Calculated properties

According to r2SCAN meta-GGA, IrCo6Ti5 (Cmmm) has a V/N of 12.6 Å^3/atom.
At the SOGGA level, monoclinic SiO2 (C2/m, no. 12) shows a bulk modulus B_0 of 241 GPa. Measurements on SiO2 (amorphous, fused quartz) find a bulk modulus of 36.5 GPa (approximate).
At the r2SCAN meta-GGA level, tetragonal CrNi6Sb (P4/mmm, no. 123) (+0.8% uniaxial strain along [110]) shows a mean density of states in a window of roughly ±0.2 eV centred on E_F of 0.923 states/eV per atom, a near-E_F spin polarization of 36.09 % and a largest single-site spin moment (m_max) of 2.610 μB.
At the MACE-MPA-0 (machine-learned potential) level, cubic Ba2SnTiO6 (Fm-3m, no. 225) shows an E_form of -2.78 eV per atom.
According to MACE-MPA-0 (machine-learned potential), rhombohedral Ca2TaTiO6 (R3, no. 146) has a Voigt–Reuss–Hill shear modulus of 70.58 GPa, an aggregate Young's modulus Y (VRH) of 184.2 GPa, a C11 of 278.7 GPa, a C12 of 131.1 GPa, a C13 of 112.7 GPa and a C33 of 185.6 GPa.
According to HSE06 hybrid DFT, rhombohedral IrCo2CuGa4 (R-3m, no. 166) (remark: doubtful: a missing or small moment may come from starting with too little spin, or none) has a mean density of states in a window of roughly ±0.2 eV centred on E_F of 0.377 states/eV per atom.
At the AM05 level, orthorhombic Ni2RhAl5 (Imm2, no. 44) shows a mean density of states in a window of roughly ±0.2 eV centred on E_F of 0.315 states/eV per atom.
At the optB88-vdW level, Ga2SSe2 (R3m) shows a mean density of states in a window of roughly ±0.2 eV centred on E_F of 0.249 states/eV per atom.